DFT results

We ran LDA on a 4-monolayer WSe₂ film stacked AbA, CaC, BcB, CbC from bottom to top (bottom-up stacking notation, uppercase anions) (remark: not checked against measurements) and found that its spacing between the facing atomic planes of layers 1 and 2 (from the bottom) is 3.082 Å, its spacing between the facing atomic planes of layers 2 and 3 (from the bottom) is 3.089 Å and its spacing between the facing atomic planes of layers 3 and 4 (from the bottom) is 3.066 Å.

When a pair of neutral S and Au atoms in vacuum (energies in the center-of-mass system, collision at zero impact parameter, lowest state found) is calculated with scalar-relativistic PBE0 (remark: not checked against measurements), the distance of closest approach (at 1000 eV) is 0.599 Å and the distance of closest approach (at 3000 eV) is 0.4204 Å.